Compound & Case & Method & Remark & Result \\
\hline
thermal ALD of MoSi2 on Si-terminated tetragonal MoSi2(112) from MoH2Cp2, then SiCl4, then H2 & doses: 10 Pa for 2 s then 100 Pa for 10 s then 100 Pa for 10 s, with 5 s purges & a mean-field microkinetic model on rev-vdW-DF2 (worse than guessing on published processes) & this model missed its lab check; growth from the precursor alone may be false; the model has no sink for the precursor's carbon, so any that stays limits growth; saturation is unsure, as dense layers rebuild the surface; no growth of MoSi2, with solid SiC favoured; that may be false, as this functional puts deposition too far uphill & net number of Mo atoms deposited per unit area per cycle at 300 °C 0.00 atoms/nm²; net number of Si atoms deposited per unit area per cycle at 300 °C 0.00 atoms/nm² \\
thermal atomic layer deposition of molybdenum on Mo(321) from Mo(ethylbenzene)2 with O$_{2}$ as the co-reactant & doses: 10 Pa for 2 s then 100 Pa for 10 s, with 5 s purges, PhEt: ethylbenzene & a mean-field microkinetic model on r2SCAN+rVV10//rev-vdW-DF2 (worse than guessing on published processes) & this model missed its lab check; the growth of metal is probably false, as such processes give oxides; every site acts as a step edge in the model; the precursor already loosens a ligand as it lands; the model has no sink for the precursor's carbon, so any that stays limits growth; saturation is unsure, as dense layers rebuild the surface; self-limited growth, with solid MoO2 favoured & net number of Mo atoms deposited per unit area per cycle at 400 °C 1.8 atoms/nm² \\